{"compound": "amorphous Ga-Zn-O with Ga:Zn = 2:1", "system": "Ga atom (bonded to 5 O; 3.51 Å from the defect) at interstitial H (charge -1; as a hydroxyl; nearest metals Ga at 2.4 Å, Ga at 2.6 Å, Ga at 2.8 Å, Ga at 2.9 Å and Ga at 3.1 Å)", "method": "HSE06 on r2SCAN geometries", "remark": "such values missed their lab check; a learned potential made the glass; metals trap two of the electrons", "quadrupole coupling C_Q of ⁷¹Ga [MHz]": 20.5}
{"compound": "amorphous-phase Ga2O3", "system": "Ga atom (bonded to 4 O at 1.77 to 1.95 Å), defect-free, melt-quenched sample 7", "method": "LAK on r2SCAN geometries", "remark": "such values missed their lab check; a learned potential made the glass; the sign means little, as η is near 1", "quadrupole coupling C_Q of ⁷¹Ga [MHz]": 23.7}
{"compound": "amorphous Ga-Zn oxide (Ga:Zn = 1:1)", "system": "Ga atom (bonded to 5 O; 3.29 Å from the defect) at an O vacancy (charge +2; the missing O was bonded to 4 Zn; nearest metals Zn at 1.8 Å, Zn at 2.1 Å, Zn at 2.4 Å, Zn at 2.5 Å and Ga at 3.0 Å)", "method": "r2SCAN", "remark": "such values missed their lab check; a learned potential made the glass", "quadrupole coupling C_Q of ⁷¹Ga [MHz]": 6.3, "field-gradient asymmetry η": 0.83}
{"compound": "amorphous In-Ga-Zn oxide (In:Ga:Zn = 1:4:1)", "system": "Ga atom (bonded to 4 O at 1.82 to 1.86 Å) (the 2nd highest in coupling of 3 such), defect-free, quenched sample 3", "method": "LAK on r2SCAN geometries", "remark": "such values missed their lab check; a learned potential made the glass", "quadrupole coupling C_Q of ⁷¹Ga [MHz]": 16.2}
{"compound": "amorphous In-Ga-O with In:Ga = 2:1", "system": "Ga atom (bonded to 4 O at 1.84 to 1.89 Å), defect-free, melt-quenched sample 8", "method": "LAK on r2SCAN geometries", "remark": "such values missed their lab check; a learned potential made the glass", "quadrupole coupling C_Q of ⁷¹Ga [MHz]": -13.8}
{"compound": "amorphous In-Ga oxide (In:Ga = 1:2)", "system": "Ga atom (bonded to 5 O; 3.80 Å from the defect) at an O vacancy (charge +2; the missing O was bonded to 3 Ga; nearest metals Ga at 1.9 Å, Ga at 2.2 Å, Ga at 2.6 Å, In at 2.8 Å and Ga at 3.1 Å)", "method": "LAK on r2SCAN geometries", "remark": "such values missed their lab check; a learned potential made the glass; includes a lasting rearrangement of the glass", "quadrupole coupling C_Q of ⁷¹Ga [MHz]": -9.2}
{"compound": "amorphous Ga-Zn-O with Ga:Zn = 5:1", "system": "Ga atom (bonded to 6 O at 1.92 to 2.01 Å), defect-free, melt-quenched sample 4", "method": "r2SCAN with semicore states", "remark": "such values missed their lab check; a learned potential made the glass", "quadrupole coupling C_Q of ⁷¹Ga [MHz]": -2.8}
{"compound": "amorphous In-Ga-Zn oxide (In:Ga:Zn = 2:3:1)", "system": "Ga atom (bonded to 4 O; 2.69 Å from the defect) at interstitial H (charge -1; as H on metal; nearest metals Ga at 1.5 Å, Ga at 2.5 Å, Ga at 2.7 Å, In at 2.9 Å and In at 3.2 Å)", "method": "r2SCAN", "remark": "such values missed their lab check; a learned potential made the glass; usually not the lowest form at this charge", "quadrupole coupling C_Q of ⁷¹Ga [MHz]": 8.7, "field-gradient asymmetry η": 0.65}